First-principles data

We ran r²SCAN+rVV10 on B₄N₂PSb (Cm) and found that its shortest B nearest-neighbour distance is 1.412 Å and its longest B bond length in the first coordination shell is 1.551 Å. We ran GGA-PBEsol on BiAlB₂O₆ (C2) and found that its shortest B nearest-neighbour distance is 1.345 Å and its longest B bond length in the first coordination shell is 1.407 Å.